Calculated properties

According to PBEsol+SOC, the Dy2Pd2Cd(100) surface (P4/mbm) (film thickness 3.8 Å) has an E_vac − EF of 3.00 eV.